With r²SCAN+rVV10, we obtain for TaAs4 (#15) an energy width of the hyperbolic regime of 0.00 eV, a CIELAB chroma of 2, a color coordinate L* of 73, a CIE a* of 0.00, a b* of 2 and a minimum ħω_p over polarizations of 3.55 eV.